Computed values

Within PBEsol, monoclinic AlGa3In2P6 in No. 8 is found to have an electron effective mass m* of 0.17 m0.